Calculated properties

## amorphous InGaZnO4 with 6.9 OH per nm², O atom (in C6H17N2OZr; bonded to H and Zr, and to Zn of the surface; accepting an H bond from O, donating an H bond to O) of the adsorbed product of the step O-Zr(NEtMe)3* + H2O → O-Zr(NEtMe)2(OH)* + HNEtMe (earlier: Zr(NEtMe)4 binds at O-H and loses NEtMe as HNEtMe), coverage 0.86 per nm²
PBEsol ΔSCF on r2SCAN+rVV10 geometries results
remark: not checked against measurements; one small patch, and a learned potential made the glass; the surface is metastable, as it has a lower form; the product may have lower forms
core-level O 1s binding-energy shift (relative to O bonded to 2 H in gaseous H2O): -4.06 eV